(Ba, Nb) co-doped monoclinic HfO2 (P21/c) with 6.25% Ba and 12.5% Nb on the cation sites (fully relaxed Hf26Nb4Ba2O64 supercell, one special quasi-random structure) was studied in r²SCAN+rVV10, where its effective coordination number of Nb equals 6.2, its mean bond length of Nb equals 2.029 Å, its effective coordination number of Hf equals 6.6, its mean bond length of Hf equals 2.126 Å, its effective coordination number of Ba equals 6.7 and its mean bond length of Ba equals 2.492 Å.